Crystal, Case, Theory, Remark, log10(k/s⁻¹) at 400 °C, log10(k/s⁻¹) at 600 °C, log10(k/s⁻¹) at 800 °C, log10(k/s⁻¹) at 1000 °C
"otherwise uncovered Si₀.₅Ge₀.₅(001)-2×1, commensurate with the silicon lattice at −2.0% strain", "reaction H* + H* → H2(g) (recombinative desorption) at the two atoms of one dimer (Ge-H and Ge-H), 2.36 nm² cell", transition-state theory on RPBE//r2SCAN+rVV10, r2SCAN+rVV10 missed its lab check on barriers; a higher saddle may lie on the way; one random arrangement of the alloy; other bonds change too; the surface rearranged as it relaxed, 1.0, 3.9, 5.8, 7.0